Computed values

With PBE, we obtain for YAg3Br6 (Fm-3m, #225) (remark: doubtful: it includes the strain energy of another functional's geometry) an energy of formation of -0.71 eV/atom.